DFT results

DFT-r2SCAN run on zinc-blende AlAs (1 1 0) (F-43m, cubic), 8.1 Å thick layer finished: avg. NN distance r_NN = 2.429 Å, height difference between the highest and lowest nuclei in the film = 6.474 Å, minimum interatomic distance = 2.419 Å
DFT-PBE run on tetragonal Fe2TeO6 (0 0 1) (P42/mnm, tetragonal), 17.9 Å thick layer (remark: not the ground state) finished: avg. NN distance r_NN = 1.910 Å, height difference between the highest and lowest nuclei in the film = 16.42 Å, minimum interatomic distance = 1.849 Å
DFT-PBE run on alpha-ZrSi (0 1 0) (Pnma, orthorhombic), 9.5 Å thick layer finished: avg. NN distance r_NN = 2.566 Å, height difference between the highest and lowest nuclei in the film = 7.714 Å, minimum interatomic distance = 2.416 Å
DFT-r2SCAN run on monoclinic Mg5Se2Te3 (1 0 0) (C2/m, monoclinic), 13.7 Å thick layer finished: avg. NN distance r_NN = 2.726 Å, height difference between the highest and lowest nuclei in the film = 13.10 Å, minimum interatomic distance = 2.537 Å
DFT-r2SCAN run on Al4InGaTe3Se3, two-dimensional structure finished: avg. NN distance r_NN = 2.513 Å, height difference Δz between the highest and lowest atoms = 5.273 Å, lattice constant a = 6.851 Å, lattice parameter b = 6.859 Å, mean In–neighbor distance (4 nearest neighbors) = 2.745 Å, mean Al–neighbor distance (4 nearest neighbors) = 2.560 Å
DFT-r2SCAN run on anti-CdCl2-type Cs2O (11-20), 18.6 Å thick layer finished: avg. NN distance r_NN = 2.768 Å, height difference between the highest and lowest nuclei in the film = 17.13 Å, minimum interatomic distance = 2.604 Å
DFT-PBEsol run on LiZnN (F-43m), (110) surface, 6.9 Å film finished: avg. NN distance r_NN = 1.982 Å, height difference between the highest and lowest nuclei in the film = 7.114 Å, minimum interatomic distance = 1.942 Å
PBE+D3(BJ) run on O1-CoO2 (P-3m1, trigonal), two-dimensional structure, 5-layer-thick film finished: avg. NN distance r_NN = 1.877 Å, height difference Δz between the highest and lowest atoms = 19.63 Å, mean layer spacing = 4.436 Å